First-principles data

1. AuMoTi2 (space group Fm-3m), (1 1 0) surface, slab: large: RPBE DFT-RPBE adsorption energy E_ads of H -0.91 eV, RPBE adsorption energy of OH -1.629 eV, ΔE_H* − ΔE_OH* from RPBE 0.72 eV
2. InCu4Mg (space group F-43m), (1 1 1) surface, slab: large: RPBE DFT-RPBE adsorption energy E_ads of H -0.47 eV
3. Ga3Pd2Sr (space group Cmcm), (1 0 0) surface: RPBE DFT-RPBE adsorption energy E_ads of H -0.12 eV
4. ordered Hf0.5Ti0.5N (space group P4/mmm), (1 1 0) surface: RPBE DFT-RPBE adsorption energy E_ads of H -0.22 eV, RPBE adsorption energy of OH -1.576 eV, ΔE_H* − ΔE_OH* from RPBE 1.36 eV
5. Co3Si (space group P6_3/mmc), (10-10) surface: RPBE DFT-RPBE adsorption energy E_ads of H -0.341 eV, RPBE adsorption energy of CO -1.38 eV, ΔE_H* − ΔE_CO* from RPBE 1.04 eV
6. Ga3NiZr2 (space group Cm), (2 0 -1) surface: RPBE DFT-RPBE adsorption energy E_ads of H -0.34 eV, RPBE adsorption energy of CO -1.544 eV, ΔE_H* − ΔE_CO* from RPBE 1.21 eV
7. ZnHf3O (space group Cmcm), (1 3 0) surface: RPBE DFT-RPBE adsorption energy E_ads of H -0.95 eV
8. Mn2ZnTe4 (space group Fd-3m), (1 0 0) surface: RPBE DFT-RPBE adsorption energy E_ads of H 0.38 eV, DFT-RPBE adsorption energy E_ads of Cl -0.12 eV, RPBE adsorption energy difference E_ads(H) − E_ads(Cl) 0.51 eV
9. rock-salt hafnium nitride (space group Fm-3m), (1 0 0) surface, slab: large: RPBE DFT-RPBE adsorption energy E_ads of H -0.414 eV
10. Ni3V3Ta6C2 (space group Imm2), (1 0 1) surface: RPBE DFT-RPBE adsorption energy E_ads of H -0.96 eV
11. ordered Mg0.25Zn0.75Te (space group P-43m), (1 0 0) surface: RPBE (remark: relaxed again to a volume 9% larger than its try's) DFT-RPBE adsorption energy E_ads of H 1.41 eV
12. bcc iron, (1 1 0) surface, slab: large: RPBE DFT-RPBE adsorption energy E_ads of H -0.58 eV, DFT-RPBE adsorption energy E_ads of N -1.01 eV, RPBE adsorption energy difference E_ads(H) − E_ads(N) 0.43 eV
13. YAgS2 (space group R3m), (11-20) surface: RPBE (remark: relaxed again to a volume 10% larger than its try's) DFT-RPBE adsorption energy E_ads of H 1.26 eV
14. U2C2Se (space group C2/c), (101) surface, slab: large: RPBE DFT-RPBE adsorption energy E_ads of H 0.23 eV, RPBE adsorption energy of CH3 0.60 eV, ΔE_H* − ΔE_CH3* from RPBE -0.37 eV
15. Sr2PdCu (space group P21/m), (100) surface: RPBE (remark: relaxed again to a volume 9% larger than its try's) DFT-RPBE adsorption energy E_ads of H -0.21 eV, DFT-RPBE adsorption energy E_ads of S -2.546 eV, RPBE adsorption energy difference E_ads(H) − E_ads(S) 2.34 eV
16. Chevrel-phase Mo3Te4, (10-11) surface: RPBE DFT-RPBE adsorption energy E_ads of H 0.17 eV, RPBE adsorption energy of OH 0.317 eV, ΔE_H* − ΔE_OH* from RPBE -0.14 eV
17. Sc6SiS5 (space group C2/m): RPBE DFT-RPBE adsorption energy E_ads of H 0.25 eV, DFT-RPBE adsorption energy E_ads of O -0.98 eV, RPBE adsorption energy difference E_ads(H) − E_ads(O) 1.23 eV
18. Zr4ScN5 (space group I4/m): RPBE DFT-RPBE adsorption energy E_ads of H -0.01 eV
19. CaTi2N3 (space group P-3m1), (01-12) surface, slab: large: RPBE DFT-RPBE adsorption energy E_ads of H -0.20 eV, RPBE adsorption energy of OH -1.118 eV, ΔE_H* − ΔE_OH* from RPBE 0.91 eV
20. TaHf2N4 (space group Fd-3m), (1 0 0) surface: RPBE DFT-RPBE adsorption energy E_ads of H 0.019 eV
21. GaNbGe (space group Fdd2), (1 1 0) surface: RPBE DFT-RPBE adsorption energy E_ads of H -0.30 eV, DFT-RPBE adsorption energy E_ads of N -0.88 eV, RPBE adsorption energy difference E_ads(H) − E_ads(N) 0.59 eV
22. TaTiN (space group P3m1), (01-11) surface: RPBE DFT-RPBE adsorption energy E_ads of H -1.11 eV
23. Ag2HgGeSe3S (space group Cm), (010) surface: RPBE (remark: relaxed again to a volume 11% larger than its try's) DFT-RPBE adsorption energy E_ads of H 0.52 eV
24. τ-boride Co21U2B6, (1 1 1) surface: RPBE DFT-RPBE adsorption energy E_ads of H -0.41 eV, RPBE adsorption energy of CH3 0.62 eV, ΔE_H* − ΔE_CH3* from RPBE -1.03 eV
25. Cr3Si-type trimolybdenum silicide, (1 0 0) surface: RPBE DFT-RPBE adsorption energy E_ads of H -0.73 eV, RPBE adsorption energy of OH -1.018 eV, ΔE_H* − ΔE_OH* from RPBE 0.29 eV
26. TaHfSe (space group P4/nmm), (0 0 1) surface: RPBE DFT-RPBE adsorption energy E_ads of H 0.81 eV
27. TaHf3N (space group Pm-3m), (1 0 0) surface: RPBE DFT-RPBE adsorption energy E_ads of H -0.78 eV
28. Ti4SiN3 (space group P6_3/mmc), (0001) surface, slab: large: RPBE DFT-RPBE adsorption energy E_ads of H -1.21 eV
29. Ga3Hf5 (space group P6_3/mcm), (11-22) surface: RPBE DFT-RPBE adsorption energy E_ads of H -1.126 eV
30. Ru4U2Y3 (space group C2/m), (1 0 0) surface, slab: large: RPBE DFT-RPBE adsorption energy E_ads of H -0.82 eV, RPBE adsorption energy of CO -2.01 eV, ΔE_H* − ΔE_CO* from RPBE 1.19 eV
31. ThCr2Si2-type Ni2CeAs2, (0 0 1) surface, slab: large: RPBE DFT-RPBE adsorption energy E_ads of H 0.275 eV
32. gamma-brass Zn8Ag5, (1 1 0) surface: RPBE (remark: relaxed again to a volume 9% larger than its try's) DFT-RPBE adsorption energy E_ads of H 0.29 eV, RPBE adsorption energy of OH 0.05 eV, ΔE_H* − ΔE_OH* from RPBE 0.25 eV